Calculated properties

Experiment gives InSb (sphalerite, F-43m) a band gap of 0.17 eV (300 K, direct). Within HSE06, wurtzite InSb is found to have a calculated smallest valence-to-conduction band separation at the same k-point of 0.37 eV.

Ag₅Sb₄O₁₂ (R3m, rhombohedral) was studied in r²SCAN, where its formation enthalpy equals -1.04 eV per atom.

Within HSE06+D3, stannite-type Cu₂CdGeTe₄ is found to have a formation enthalpy of -0.21 eV per atom.

Within PBEsol, the (110) surface of Au2HfAl (Fm-3m) is found to have a vacuum work function of 4.66 eV.

Experimentally, LiBO2 (phase not stated) has a density of 2.18 g/cm³ (298 K, monoclinic). Within r²SCAN, LiBO2 (P3121) is found to have a D_calc of 2.79 g cm⁻³, an E_hull (compound itself excluded from the hull) of 133 meV per atom and a crystal binding energy relative to isolated atoms of 5.79 eV per atom.

Within r²SCAN+rVV10, Al3PSe3 (Pmm2) is found to have a bulk elastic modulus of 52 GPa.

Within r²SCAN, the (10-11) surface of SrCdSn (P-62m) is found to have a γ_surf of 0.71 J/m^2.

Within r²SCAN, the (110) Hf₂MnIr surface (Amm2, orthorhombic) is found to have a vacuum work function of 4.20 eV.